{"compound": "amorphous SiO₂ surface bearing 4.1 OH groups per nm²", "system": "reaction CF3C2H4SH → C3H4F3S* + H* (by S-H scission, opening one of the surface's Si-O bonds), supercell area 1.45 nm², p_gas = 10 Pa", "method": "transition-state theory on r2SCAN+rVV10", "remark": "this method missed its lab check on sticking probabilities; a lower path may exist; one patch of a glass that a learned potential made; the product can fall back, so it assumes a further step that takes 1 s; the slab has a lower form; with estimated vibrations", "log10 of the site-normalised net rate (s⁻¹) at 150 °C, parallel reactions not considered": -10.5, "log10 of the site-normalised net rate (s⁻¹) at 250 °C, parallel reactions not considered": -9.8, "log10 of the site-normalised net rate (s⁻¹) at 350 °C, parallel reactions not considered": -10.5, "log10 of the site-normalised net rate (s⁻¹) at 450 °C, parallel reactions not considered": -11.0}
{"compound": "bare (110) face of tungsten", "system": "reaction [C8H20NSi]* + HfCp(NMe2)3 → NMe2* + [C8H20NSi]Hf(C5H5)(NMe2)2* (HfCp(NMe2)3 = (cyclopentadienyl)tris(dimethylamido)hafnium) at a full inhibitor layer of butyl(dimethylamino)dimethylsilane (bound by SiMe2(nBu)(NMe2) → SiC8H20N* + ½ H2; 2.0 per nm²), supercell area 1.48 nm², p_gas = 10 Pa", "method": "transition-state theory on optB88-vdW//r2SCAN+rVV10", "remark": "not checked against measurements; a structure isn't fully relaxed; from a constrained structure, not a true saddle; the final products' energy is unknown; with estimated vibrations", "log10 of the site-normalised net rate (s⁻¹) at 150 °C, parallel reactions not considered": -50.4, "log10 of the site-normalised net rate (s⁻¹) at 250 °C, parallel reactions not considered": -42.1, "log10 of the site-normalised net rate (s⁻¹) at 350 °C, parallel reactions not considered": -36.5}
{"compound": "amorphous Si₃N₄ with surface densities of 4.3 NH₂ and 4.3 NH per nm²", "system": "reaction [C3H4F3S]* + MoCl5 → Cl* + [C3H4F3S]MoCl4 at a full inhibitor layer of CF3C2H4SH (bound by CF3C2H4SH + NH2* → C3H4SF3* + NH3; 3.4 per nm²), supercell area 1.16 nm², p_gas = 10 Pa", "method": "transition-state theory on optB88-vdW//r2SCAN+rVV10", "remark": "not checked against measurements; an unconfirmed saddle; its edge-sharing tetrahedra may be unusually reactive; one patch of a glass that a learned potential made; the separated products may be too high; the slab has a lower form; with estimated vibrations", "log10 of the site-normalised net rate (s⁻¹) at 250 °C, parallel reactions not considered": -8.2, "log10 of the site-normalised net rate (s⁻¹) at 400 °C, parallel reactions not considered": -6.8, "log10 of the site-normalised net rate (s⁻¹) at 550 °C, parallel reactions not considered": -5.9}
{"compound": "bare (0001) face of ruthenium", "system": "reaction Ru(EtCp)2 → C14H17Ru* + H* (by C-H scission; Ru(EtCp)2 = bis(ethylcyclopentadienyl)ruthenium) at a full inhibitor layer of isopropanol (bound by iPrOH → C3H7O* + ½ H2; 3.8 per nm²), supercell area 1.57 nm², p_gas = 10 Pa", "method": "transition-state theory on rev-vdW-DF2//r2SCAN+rVV10", "remark": "not checked against measurements; an unconfirmed saddle; assumes that the H is carried off; the inhibitors move aside, over an unknown barrier; with estimated vibrations", "log10 of the site-normalised net rate (s⁻¹) at 150 °C, parallel reactions not considered": -7.5, "log10 of the site-normalised net rate (s⁻¹) at 250 °C, parallel reactions not considered": -6.4, "log10 of the site-normalised net rate (s⁻¹) at 350 °C, parallel reactions not considered": -5.6}
{"compound": "amorphous HfO₂ surface bearing 6.7 OH groups per nm²", "system": "reaction O-H* + Hf(NEtMe)4 → O-Hf(NEtMe)3* + HNEtMe (Hf(NEtMe)4 = tetrakis(ethylmethylamido)hafnium) at a full inhibitor layer of acetylacetone (enol) (bound by Hacac + OH* → C5H7O2* + H2O; 3.3 per nm²), less one molecule per cell,, supercell area 1.19 nm², p_gas = 10 Pa", "method": "transition-state theory on optB88-vdW//r2SCAN+rVV10", "remark": "not checked against measurements; crowded by its periodic images; one patch of a glass that a learned potential made; with estimated vibrations", "log10 of the site-normalised net rate (s⁻¹) at 150 °C, parallel reactions not considered": -15.2, "log10 of the site-normalised net rate (s⁻¹) at 250 °C, parallel reactions not considered": -13.9, "log10 of the site-normalised net rate (s⁻¹) at 350 °C, parallel reactions not considered": -13.1}
{"compound": "TiN (100), bare", "system": "reaction Mo(PhEt)2 → Mo(PhEt)* + PhEt* (Mo(PhEt)2 = bis(ethylbenzene)molybdenum) at a full inhibitor layer of butanal (bound by butanal → C4H7O* + ½ H2; 5.6 per nm²), less one molecule per cell,, supercell area 1.78 nm², p_gas = 10 Pa", "method": "transition-state theory on optB88-vdW//r2SCAN+rVV10", "remark": "not checked against measurements; from a constrained structure, not a true saddle; the final products' energy is unknown; with estimated vibrations", "log10 of the site-normalised net rate (s⁻¹) at 150 °C, parallel reactions not considered": -88.4, "log10 of the site-normalised net rate (s⁻¹) at 250 °C, parallel reactions not considered": -71.8, "log10 of the site-normalised net rate (s⁻¹) at 350 °C, parallel reactions not considered": -60.6}
{"compound": "amorphous Al₂O₃ surface bearing 7.2 OH groups per nm²", "system": "reaction O-H* + MoOCl4 → O-MoOCl3* + HCl at a full inhibitor layer of (dimethylamino)trimethylsilane (bound by SiMe3(NMe2) + H* → SiC3H9* + C2H7N; 2.7 per nm²), less one molecule per cell,, supercell area 1.11 nm², p_gas = 10 Pa", "method": "transition-state theory on optB88-vdW//r2SCAN+rVV10", "remark": "not checked against measurements; one patch of a glass that a learned potential made; the slab has a lower form; with estimated vibrations", "log10 of the site-normalised net rate (s⁻¹) at 250 °C, parallel reactions not considered": 4.2, "log10 of the site-normalised net rate (s⁻¹) at 400 °C, parallel reactions not considered": 4.1, "log10 of the site-normalised net rate (s⁻¹) at 550 °C, parallel reactions not considered": 4.0}